Computed values

HfZrN<sub>2</sub> (#12) by revPBE (remark: doubtful: it includes the strain energy of another functional's geometry) → formation energy -1.57 eV/atom
HfSnSe2Te2 (Pm), sheet, 1 layer by r2SCAN+D3(BJ) → formation energy -0.66 eV/atom
CuPt-ordered InGaAs<sub>2</sub> (#160) by GGA-PBE → formation energy -0.28 eV/atom
Cd<sub>2</sub>STe (#31) by PET-OMAD-S (machine-learned potential) → formation energy -0.48 eV/atom
Cs<sub>4</sub>SnTeS<sub>3</sub> (#160) by PET-OMAD-S (machine-learned potential) → formation energy -0.96 eV/atom
BiSb<sub>3</sub>Te<sub>6</sub> (#6) by PET-OMat-S+D3(BJ) (machine-learned potential) → formation energy -0.15 eV/atom
GaAlO<sub>3</sub> (#8) by TPSS (remark: doubtful: it includes the strain energy of another functional's geometry) → formation energy -2.51 eV/atom
In3Sb3SeS5Te3, sheet by LDA (remark: doubtful: it includes the strain energy of another functional's geometry) → formation energy -0.35 eV/atom
GeAs<sub>3</sub> (#229) by GGA-PBE → formation energy 0.10 eV/atom
YScTaNbO8 (P2) by GGA-PBEsol → formation energy -3.24 eV/atom
SrCa<sub>2</sub>F<sub>6</sub> (#164) by PW91 (remark: doubtful: it includes the strain energy of another functional's geometry) → formation energy -4.14 eV/atom
Li4H4SeSO10 (P1) by RPBE (remark: doubtful: it includes the strain energy of another functional's geometry) → formation energy -1.37 eV/atom